First-principles data

[DFT-PBE] rhombohedral B₂O₇SrTiY (#146) (remark: doubtful): DOS near EF (about ±0.4 eV) = 0.236 states/eV per atom, degree of spin polarisation around EF = 94.33 %
[DFT (LDA)] tetragonal Ag₉AuIn₂ (#123) (remark: doubtful): DOS near EF (about ±0.4 eV) = 0.264 states/eV per atom
[DFT (LDA)] monoclinic C₂Ge₂Si₃Sn (#8): DOS near EF (about ±0.4 eV) = 0.147 states/eV per atom
[r²SCAN+SOC] Hf3Zr2N5 (R-3m), neutral Zr vacancy, 30-atom cell: DOS near EF (about ±0.4 eV) = 0.250 states/eV per atom
[DFT-PBEsol] orthorhombic Ag₅InSbSn (#25): DOS near EF (about ±0.4 eV) = 0.301 states/eV per atom
[DFT-r2SCAN] rhombohedral CdSeSnTe (#160), neutral vacant Se site, 28-atom cell: DOS near EF (about ±0.4 eV) = 0.121 states/eV per atom
[DFT-PBE] AlTaCSi (R3m): DOS near EF (about ±0.4 eV) = 0.282 states/eV per atom
[DFT-r2SCAN] tetragonal Ge₂NiPd₂Ru (#115), neutral antisite Ru on the Ni sublattice, 24-atom cell: DOS near EF (about ±0.4 eV) = 0.746 states/eV per atom
[PBE+D3(BJ)] hexagonal Mo₂Se₈TaW (#187), neutral vacant Mo site, 36-atom cell: DOS near EF (about ±0.4 eV) = 0.464 states/eV per atom
[DFT (LDA)] YCu (Pm-3m): DOS near EF (about ±0.4 eV) = 0.697 states/eV per atom
[DFT-PBE] Pt5InAs (P4/mmm), neutral Pt-on-As antisite, 28-atom cell: DOS near EF (about ±0.4 eV) = 0.498 states/eV per atom
[DFT-r2SCAN] orthorhombic Ge₂LaTi (#63): DOS near EF (about ±0.4 eV) = 0.608 states/eV per atom
[DFT-PBE] hexagonal CuNa₂S₄Ti (#187): DOS near EF (about ±0.4 eV) = 0.571 states/eV per atom
[DFT-PBEsol] monoclinic Ge₄HfSi₄Ti₂Zr (#3): DOS near EF (about ±0.4 eV) = 0.346 states/eV per atom, mixing enthalpy with respect to P2 ZrTiSi₂Ge₂ and P2 HfTiSi₂Ge₂ = -0.964 meV atom⁻¹
[DFT-PBE] A15 InNb₃: DOS near EF (about ±0.4 eV) = 1.356 states/eV per atom
[DFT-PBE] triclinic ordered Sn₀.₂₅Ge₀.₃₇₅Si₀.₃₇₅ (#1): DOS near EF (about ±0.4 eV) = 0.060 states/eV per atom
[DFT-PBE] trigonal NbW₂ (#164): DOS near EF (about ±0.4 eV) = 0.497 states/eV per atom
[DFT-r2SCAN] Zr2SiGe (Pmn21), Ga substituting for Si, 25% Ga: DOS near EF (about ±0.4 eV) = 0.327 states/eV per atom
[DFT-PBE] Au2PdIn (P4/mmm): DOS near EF (about ±0.4 eV) = 0.387 states/eV per atom
[optB88-vdW] rhombohedral Bi₃Se₄ (#166), P-for-Se substitution (6-fold site), 25% P: DOS near EF (about ±0.4 eV) = 0.037 states/eV per atom
[DFT-PBE] PbRe2O6 (R-3m): DOS near EF (about ±0.4 eV) = 0.410 states/eV per atom
[DFT-r2SCAN] orthorhombic Ge₂PbSi (#31), Bi-for-Pb substitution, 12.5% Bi: DOS near EF (about ±0.4 eV) = 0.165 states/eV per atom
[DFT (LDA)] tetragonal Si₂W, neutral O interstitial, 27-atom cell: DOS near EF (about ±0.4 eV) = 0.193 states/eV per atom
[WC] orthorhombic LaLiP₂Sn (#47), Hf-for-La substitution, 25% Hf: DOS near EF (about ±0.4 eV) = 0.347 states/eV per atom